CaTiN2 [P4/nmm]
functional: DD-r2SCANH
excess of the smallest direct bandgap over the fundamental bandgap at the DD-r2SCANH level: 0.00 eV

MnVF6 [P21/c]
functional: DFT-r2SCAN
maximum local moment m_max: 4.05 μ_B
μ_0M_s: 0.66 T
magnetic energy difference ΔE = E_other − EFM (lowest-energy other order): 7 meV per magnetic atom

MnNa2O3 [Fddd]
functional: r2SCAN+U
calculated direct band gap: 2.65 eV

MoWCl6 [C2/c]
functional: r2SCAN+rVV10
volume: 22 Å³/atom

TiLiCl3 [R3c]
functional: r2SCAN+U+rVV10
maximum local moment m_max: 1.57 μ_B
μ_0M_s: 0.23 T
magnetic energy difference ΔE = E_other − EFM (lowest-energy other order): 3 meV per magnetic atom

MgNiTc2O6 [R3]
functional: r2SCAN+U
magnetization M: 0.2 Bohr magnetons per atom

Fe4KCsO7 [P63mc]
functional: DFT-r2SCAN
calculated band gap Eg: 1.7 eV

SnLiSe2 [R-3m]
functional: r2SCAN+rVV10
volumetric mass density: 5.39 g/cm3
E_coh per atom: 3.42 eV/atom
density of states at the Fermi level: 0.313 per eV per atom

NiAs-type manganese arsenide
functional: DFT-r2SCAN
volumetric mass density: 6.21 g/cm3
E_hull (compound itself excluded from the hull): -72 meV atom⁻¹
E_coh per atom: 3.50 eV/atom
density of states at the Fermi level: 0.40 per eV per atom
expt.: density 6.18 g/cm³

LaTiTaO6 [Cc]
functional: DFT-HSE06
calculated band gap Eg: 5.3 eV

Bi2YLiCs2 [Pmc21]
functional: r2SCAN+rVV10
volume: 43 Å³/atom

orthorhombic erbium cobaltite
functional: DFT-HSE06
remark: 4f levels left out
calculated direct band gap: 3.26 eV

MnHPO3 [R-3], double counting: following, kelvin: 600
functional: PBEsol+DMFT at 600 K
DMFT magnetic-ion character of the band-edge states (lesser of the two edge values, 0 if there is no gap or a broad band defines it): 63 %
mean persistent Mn moment (DMFT): 4.9 μ_B

LiB2H7 [Fdd2]
functional: DFT-PBE
magnetization M: 0.0 Bohr magnetons per atom

In3Pt3Mg3Nd [P-6m2]
functional: DFT-r2SCAN
volumetric mass density: 9.08 g/cm3
density of states at the Fermi level: 0.394 per eV per atom

RbLiZnSe2 [I-4m2]
functional: HSEsol
calculated direct band gap: 2.91 eV
volumetric mass density: 4.44 g/cm3
E_hull (compound itself excluded from the hull): -37 meV atom⁻¹